DFT results

1. MeSH adsorbed on TiN(111), with a full layer of O in the places of the next N, coverage 1.08 per nm², intact: rev-vdW-DF2 (remark: an idealized termination) shortest S-Ti bond length between adsorbate and surface 2.70 angstrom
2. thiophene adsorbed on bare anatase TiO2(101), coverage 0.86 per nm², intact: r²SCAN+rVV10 shortest S-Ti bond length between adsorbate and surface 2.88 angstrom, largest S-C bond length change, adsorbed minus free molecule 0.011 angstrom